{"formula": "amorphous HfO2 with 6.7 OH per nm²", "case": "reaction HfCl4 → HfCl3* + Cl* at a full inhibitor layer of (dimethylamino)trimethylsilane (bound by SiMe3(NMe2) + H* → SiC3H9* + C2H7N; 2.5 per nm²), 1.19 nm² cell", "xc": "HSE06-D3(BJ)//r2SCAN+rVV10", "remark": "not checked against measurements; a higher saddle may lie on the way; from a constrained structure, not a true saddle; one patch of a glass that a learned potential made", "TS energy relative to separated reactants [eV]": -1.27, "activation barrier from the adsorbed state [eV]": 0.23, "change in transition-state energy due to the inhibitor (inhibited − uninhibited, most favorable site on each) [eV]": 1.10}
{"formula": "beta-silicon nitride", "sg": "P6_3/m, #176", "case": "H–Ge defect pair (H_{i}–Ge_{Si}), charge 0, spin 1/2, about Cs symmetry, nucleus: N with 3 Si at 1.74 Å, 3.61 Å from the atom with the most spin", "xc": "r2SCAN on HSE06 geometries", "remark": "this charge is never the stable one; in a test radical the isotropic part was over 25% off the all-electron value", "¹⁴N isotropic hyperfine coupling constant [MHz]": 2.24, "dipolar hyperfine coupling T of ¹⁴N (A∥ = A_iso + 2T) [MHz]": 1.09}
{"formula": "cleavage of the Si–F bond by water, assisted by HF, in the SiH(SiH3)2–F cluster model of halogen-etched silicon in aqueous solution", "case": "1 M etchant, +3 explicit H2O, direct reaction, no adduct formed", "xc": "DLPNO-CCSD(T)/CBS//B3LYP-D4 plus ωB97M-V/SMD solvation", "remark": "this method missed its lab check", "Gibbs free energy of the reactant complex relative to the separated reactants at 25 °C [kJ mol⁻¹]": 33.6, "Gibbs free energy of the transition state (Si–O formation, Si–F cleavage, 5 H transfers) relative to the separated reactants at 25 °C [kJ mol⁻¹]": 85.7, "relative Gibbs energy of the post-reaction complex (25 °C, separated reactants as zero) [kJ mol⁻¹]": 59.4}
{"formula": "fragmentation of adsorbed Nb(CH3)3 into Nb(CH3)2 and CH3 adspecies on Si-terminated NbSi2(10-12)", "xc": "harmonic transition-state theory on rev-vdW-DF2", "remark": "this method missed its lab check on barriers; a bond is so stretched that an adsorbate may be little more than its pieces; an earlier saddle may be higher; only an estimate, as no saddle converged", "log10 of the reverse rate constant in s⁻¹ at 300 °C, per site at unit coverages": 5.1}
{"formula": "the aqueous oxidation of the Ge-Si bond of Ge(SiH3)2(OH)-SiH3 (a cluster model of SiGe) by HO2⁻", "case": "3 further explicit waters, etchant at 1 mol/L, multistep oxidation", "xc": "PBE0-D3(BJ)/SMD//B3LYP-D4", "remark": "this method missed its lab check", "Gibbs free energy of the reactant complex relative to the separated reactants at 25 °C [kJ mol⁻¹]": 3.5, "G_rel of the 1st TS (forming Si–O bond, 25 °C, zero at separated reactants) [kJ mol⁻¹]": 25.3, "free energy ΔG of the first reaction intermediate (scissile bond intact) relative to the separate reactants at 25 °C [kJ mol⁻¹]": 6.1, "G(TS2) − G(separated reactants) for the Ge–Si bond-breaking step at 25 °C [kJ mol⁻¹]": 25.2, "G_IM2 − ΣG(isolated reactants) at 25 °C (bond-cleaved intermediate with the vacated site unoccupied) [kJ mol⁻¹]": 2.0, "Gibbs energy of the third transition state relative to the separated reactants (Ge-O forms and O-O breaks, 25 °C) [kJ/mol]": 35.5}
{"formula": "InF3 (01-12)", "case": "reaction In* + 3 F* + 2 Hhfac(g) → In vacancy + InF(hfac)2(g) + 2 HF(g) at a top In atom (originally bonded to 6 F), periodic surface cell, 1.17 nm² in area", "xc": "rev-vdW-DF2//r2SCAN+rVV10", "remark": "r2SCAN+rVV10 missed its lab check on which materials etch", "overall reaction energy per atom removed [eV]": 3.25}
{"formula": "dissociation of adsorbed CH3CH2CH2CH3 into adsorbed CH3CH2CH2CH2 and H on the Al/Ni-terminated NiAl(110) surface", "xc": "rev-vdW-DF2", "breaking C-H bond distance at the TS [angstrom]": 1.68, "rigid-slab imaginary frequency at the first-order saddle point, given as a positive number [cm-1]": 947, "net charge on the adsorbate at the saddle point (Bader partitioning) [e]": -0.27, "ZPE difference between transition state and initial state [eV]": -0.17}
{"formula": "bare NiSi(010), in the setting Pnma, whose b is the shortest axis", "case": "surface Ni atom (bonded to 4 Si, and to Cl of the adsorbate; 0.1 Å above the adsorbate-free surface's top heavy atom) beside reacted BCl3 (split into BCl2 (on Ni and Si) and Cl (on Si)), coverage 0.89 per nm²", "xc": "r2SCAN ΔSCF on r2SCAN+rVV10 geometries", "remark": "its lab check passed, but had no case like this; the thin slab distorts; the surface is metastable, as it has a lower form; other products may be lower", "XPS chemical shift of Ni 2p3/2 from the substrate component [eV]": -0.98, "Ni 2p3/2 CLS in the initial-state approximation, relative to the substrate peak [eV]": -0.88, "final-state contribution to the Ni 2p3/2 core-level shift relative to the substrate peak [eV]": -0.10}
{"formula": "gaseous MoCl5(OMe2)", "case": "name: pentachloro(dimethyl ether)molybdenum", "xc": "ωB97M-V//ωB97X-D3(BJ)", "remark": "not checked against measurements", "vertical electron affinity EA_v [eV]": 3.81}
{"formula": "wurtzite-structure GaN with 6.25% cation-site occupancy by silicon and 2.08% charge-compensating metal-site vacancies", "case": "zero stress, one Ga44Si3N48 special quasirandom structure (SQS)", "xc": "LDA", "remark": "not checked against measurements", "kt² [%]": 1.8}
{"formula": "Ni_5/α-cristobalite SiO2(101), F coverage 4.9 per nm²", "case": "lowest-energy structure found, unreacted with the surface", "xc": "r2SCAN+rVV10", "remark": "this method missed its lab check", "E/atom above the bulk metal [eV]": 2.35, "average binding energy per atom of the supported cluster, free-atom reference (positive = bound) [eV]": 2.50}
{"formula": "Nd-doped monoclinic HfO2 (P21/c) with Nd on 6.25% of cation sites and charge-compensating vacancies on 1.56% of O sites", "case": "on a (001) polar-phase template at +2% epitaxial strain, in its own energetically favored orientation, one Hf30Nd2O63 quasirandom configuration", "xc": "GGA-PBEsol", "remark": "not checked against measurements", "one third of the trace of the static dielectric tensor at fixed strain": 18.6, "static permittivity normal to the film at fixed strain, with its long axis in the film's plane and its twofold axis in the film's plane": 21.1, "mean high-frequency relative permittivity": 4.90, "minimum principal static dielectric constant (clamped, constant strain)": 15.7, "middle principal static relative permittivity at fixed strain": 18.8, "greatest principal value of the static relative permittivity tensor at zero strain change": 21.2}